{"compound": "Pt3PdSi2", "space_group": "C222", "method": "PBEsol", "longitudinal speed of sound in a polycrystal [km/s]": 4.743, "transverse speed of sound in a polycrystal [km/s]": 2.201, "elastic Debye temperature [K]": 297.9}
{"compound": "ScTiAl6", "space_group": "Fm-3m", "method": "PBEsol", "longitudinal speed of sound in a polycrystal [km/s]": 7.790, "transverse speed of sound in a polycrystal [km/s]": 4.729, "elastic Debye temperature [K]": 615.8}